First-principles data

- (110) Ti4VFe5 surface (P4/mmm), 8.2 Å slab: DFT-PBEsol surface energy σ 2.7 J/m²
- L10 AuCu (P4/mmm), Cd substituting for Au, 1 in 16: DFT (r2SCAN) a-axis lattice constant 2.900 Å, length of lattice vector c 3.468 Å, mean distance between the dopant and its 12 nearest neighbours 2.776 Å, volumetric strain based on volume per atom 0.409 %
- LaYPdCu (F-43m), Li_Cu, substitution level 1/8: r2SCAN+rVV10 ΔE_sub 0.4 eV
- InGa7Se5S3 (P3m1), Ga_i[0], 48-atom supercell, referenced to the pure elements: HSE06+D3(BJ) (remark: doubtful: it includes the strain energy of another functional's geometry) E_form 2.0 eV
- Ca2BiF (P21/c), (001) surface, 10.3 Å film: DFT-PBEsol surface energy σ 0.3 J/m²
- (001) CsF2 surface (I4/mmm), 14.2 Å slab: r2SCAN+SOC calculated minimum direct energy gap 0.667 eV
- BaSr2LaIn4 (I4/mmm): WC density of electronic states g(E) within roughly 0.4 eV on either side of the Fermi level 0.657 states/eV per atom
- (100) MgTi2Ga2 surface (P4/mbm), 3.5 Å slab: r2SCAN-L density of electronic states g(E) within roughly 0.2 eV on either side of the Fermi level 1.531 states/eV per atom
- (110) Ta2CN surface (Cmc21), 12.4 Å slab: HSE03 (remark: doubtful: it includes the strain energy of another functional's geometry) surface energy σ 2.9 J/m²
- La8Ge5Bi (I-4), Si substituting for Ge (site 1 of 2), 1 in 10: r2SCAN+SOC ΔE_sub 0.5 eV
- Y3Si4 (Cmcm), Ga_Si (next to 2 Si), substitution level 1/16: DFT (r2SCAN) (remark: doubtful: it includes the strain energy of another functional's geometry) ΔE_sub 0.4 eV
- Ga2Te5 (Cmc21), 2D form, thickness 1 layer: rev-vdW-DF2 formation energy -0.1 eV per atom
- (010) ordered Ga0.5Al0.5N surface (Cm), 6.3 Å slab: DFT-PBEsol surface energy σ 2.1 J/m²
- Pd4Ni2Ge2Si (Amm2), Pd_Si[0], 36-atom supercell, referenced to the pure elements: hybrid DFT (HSE06) (remark: doubtful: it includes the strain energy of another functional's geometry) E_form 4.4 eV
- Cu2HgSiS4 (Pmn21), Hf_Hg, substitution level 1/4: hybrid DFT (HSE06) mean distance between the dopant and its 4 nearest neighbours 2.488 Å, volumetric strain based on volume per atom 0.833 %
- CuSnSbSe3 (P21/m): hybrid DFT (HSE06) calculated minimum direct energy gap 0.854 eV